Simulation summary

isolated Ru adatom on W(110) with 25% Co in the top layer by transition-state theory on RPBE with PBEsol's prefactor (remark: not checked against measurements; the added element's arrangement is assumed) → rate per path of hopping in the easiest direction (25 °C) 0.0047 s⁻¹, rate per path of hopping in the easiest direction (100 °C) 4.2 s⁻¹, rate per path of hopping in the easiest direction (250 °C) 9900 s⁻¹, rate per path of hopping in the easiest direction (400 °C) 730000 s⁻¹
the gas-phase dissociative ionization e⁻ + CpH → C5H5⁺ (SMILES [C]1=CCC=C1) + H + 2 e⁻, parent molecule: cyclopentadiene by B2GP-PLYP-D3(BJ)//ωB97X-D3(BJ) (remark: this method's mean absolute error is over its lab check's limit) → thermochemical threshold energy at 0 K 12.98 eV
amorphous mixed oxide of indium, gallium and zinc in the atomic proportions 2:1:2, In atom (neighbours O at 2.12, 2.16, 2.18, 2.19, 2.20 and 2.24 Å; nearest metal In at 3.14 Å; 5.31 Å from the defect) at an O vacancy (charge +1; the missing O was bonded to 1 In and 3 Zn; nearest metals In at 2.2 Å, Zn at 2.2 Å, Zn at 2.3 Å, Zn at 2.5 Å and Zn at 3.7 Å) by r2SCAN (remark: not checked against measurements; a learned potential made the glass; it may ionize in a larger cell; this method's Ga and In couplings were 30 to 70% too small in two measured radicals; the isotropic part lacks core polarization; this form is never the stable one in HSE06) → isotropic ¹¹⁵In hyperfine coupling 105 MHz, principal ¹¹⁵In hyperfine value (smallest in size) 105 MHz, principal ¹¹⁵In hyperfine value (middle in size) 105 MHz, principal ¹¹⁵In hyperfine value (largest in size) 106 MHz
the reaction cyclo[C(CCHO)CCHCHCH]* → cyclo[C(CCH)CCHCHCH]* + O* on Rh(211) by harmonic transition-state theory on r2SCAN+rVV10//rev-vdW-DF2 (remark: the same calculation in rev-vdW-DF2 missed its lab check on barriers; the slab's lower magnetic state isn't used) → log10 of the forward rate constant in s⁻¹ (200 °C) -1.8, log10 of the forward rate constant in s⁻¹ (300 °C) 0.9, log10 of the forward rate constant in s⁻¹ (400 °C) 2.7, log10 of the backward rate constant in s⁻¹ (300 °C, per site at unit coverages) -1.4